| formula | symmetry | theory | result |
|---|---|---|---|
| ZnZr2Mg2 | I4/mmm | r²SCAN | Zr quadrupolar coupling constant C_Q (absolute value) 9.63 MHz; highest NQR transition frequency for Zr 2.89 MHz; electric field gradient (EFG) V_zz at zinc nuclei -3.14 ×10²¹ V/m²; asymmetry parameter η of the Zn EFG tensor 0.00; Zn quadrupolar coupling constant C_Q (absolute value) 9.27 MHz; highest NQR transition frequency for Zn 2.78 MHz |
| Fr2KTlCl6 | Fm-3m | r2SCAN+rVV10 | ΔE_hull 2 meV per atom; density 4.48 g/cc; E_form (SOC) -1.813 eV per atom |
| Zn7Sr3Ba2 | P-62m | r²SCAN | magnetization M 0.04 μB/atom |
| BiCuO2 | P63/mmc | r2SCAN shifted to the HSE06 gap | RI at 589 nm (polarization ⊥ c) 2.59; real part of the refractive index for E ∥ c at 589 nm 2.36 |